crystal & case & theory & remark & shortest Cl–Co_surf bond distance [Å] & longest adsorbate–surface Cl–Co bond [Å] & z coordinate relative to the highest non-hydrogen atom of the slab without adsorbate [Å] \\
\hline
pristine Co(0001) & Cl atom (bonded to 3 Co of the surface; one of 2 alike) of reacted MoOCl4 (split into Cl2MoO (on Co) and 2 × Cl (on Co)), at a coverage of 1.19/nm² & r2SCAN+rVV10 & other products may be lower & 2.32 & 2.35 & 1.9 \\